Simulation summary

Q: What does r2SCAN meta-GGA give for the point defect Al(Ni) (next to 8 Cu and 4 Ni) in RhNi5Cu6 in #10 (sublattice concentration 1/10)?
A: The a is 4.386 Å, the lattice constant b is 5.030 Å, the unit-cell edge length c is 6.182 Å, the ⟨dNN⟩ (dopant site, 12-fold coordination) is 2.527 Å and the volumetric strain based on volume per atom is 0.732 %.

Q: What does HSE06 hybrid DFT give for a neutral In-on-Ir antisite in SrIr2In9 in P6/mmm (36-atom cell)?
A: The density of electronic states g(E) within roughly 0.4 eV on either side of the Fermi level is 0.284 states/eV per atom.

Q: What does optB88-vdW give for Cl substituting for C (site 2 of 3) in Ti8C5 in R-3m (20% Cl)?
A: The density of electronic states g(E) within roughly 0.4 eV on either side of the Fermi level is 0.556 states/eV per atom.

Task: estimate the r2SCAN meta-GGA result for the point defect S(Cl) (6-fold site) in RbCl2 in #139 (sublattice concentration 1/20).
Answer: substitutional energy 2.35 eV

Task: estimate the r2SCAN meta-GGA result for the point defect Ti(Sc) in ScGaAlN3 in #156 (sublattice concentration 1/4).
Answer: a 3.005 Å, unit-cell edge length c 7.345 Å, ⟨dNN⟩ (dopant site, 6-fold coordination) 2.149 Å and volumetric strain based on volume per atom -1.469 %

Task: estimate the HSEsol result for the (100) surface of Ti2Al in Pnma (10.2 Å film) (remark: doubtful: it includes the strain energy of another functional's geometry).
Answer: surface energy 2.32 J m⁻²

Q: What does BLYP give for CsRbAuP in #40?
A: The CBM effective mass is 0.33 m0.

Task: estimate the HISS+SOC result for Pb5S3SeTe(100) surface in #44 (4.3 Å slab) (remark: doubtful: it includes the strain energy of another functional's geometry).
Answer: surface energy 0.15 J m⁻²

Q: What does DFT-LDA give for CoGaGe(100) surface in #129 (3.9 Å slab) (remark: doubtful)?
A: The net magnetization is 0.00 μ_B/atom.

Q: What does SCAN+rVV10 give for the (010) surface of Y4SnTe4 in C2/m (4.3 Å film) (remark: doubtful: it includes the strain energy of another functional's geometry)?
A: The surface energy is 0.77 J m⁻².

Q: What does r2SCAN+SOC give for the point defect V(In) (q = 0) in MgSc2Au4In in #166 (32 atoms per supercell, pure elements as reference) (remark: doubtful: it includes the strain energy of another functional's geometry)?
A: The E_f is 1.76 eV.

Q: What does DD-r2SCANH give for the point defect Al(i) (q = 0) in AlBrI2 in #8 (calculated in a cell of 36 atoms) (remark: doubtful)?
A: The calculated maximum gap around the Fermi energy is 1.998 eV.

Q: What does HSE06 hybrid DFT give for Ca2Ni2Ge in #15?
A: The density of electronic states g(E) within roughly 0.2 eV on either side of the Fermi level is 0.388 states/eV per atom.

Task: estimate the HSE06 hybrid DFT result for V2MoRu3 in #123.
Answer: density of electronic states g(E) within roughly 0.2 eV on either side of the Fermi level 0.759 states/eV per atom

Task: estimate the r2SCAN meta-GGA result for the point defect As(In) (q = 0) in InGa3As4 in #25 (calculated in a cell of 32 atoms).
Answer: average outward displacement of the defect's nearest neighbors -0.001 Å and largest atomic shift in the host crystal 0.057 Å

Q: What does DFT (PBEsol) give for the point defect Pd(Au) in Zr2AuAl2 in #12 (doped with 8.33% palladium)?
A: The density of electronic states g(E) within roughly 0.4 eV on either side of the Fermi level is 0.646 states/eV per atom.